| Compound | Case | Functional | Remark | in-plane infrared intensity Ix + Iy per cell [km/mol] |
|---|---|---|---|---|
| Q³ α-cristobalite SiO₂(101) surface (4.9 SiOH nm⁻²) | band of the Si-O stretch of OH bonded to Si (mixed with the motion of the slab's own bonds; bend of OH bonded to Si; the higher in wavenumber of 2 such; 4 modes per cell) at the reacting site after the step Zn-O-H* + HfCl4 → Zn-O-HfCl3* + HCl (earlier: ZnMe2 binds at O-H and loses Me as CH4, then H2O replaces the grafted group's Me with OH, releasing CH4), lateral cell size 1.6 nm² | PBEsol | not checked against measurements; the product may have lower forms; rough, from few k-points | 270 |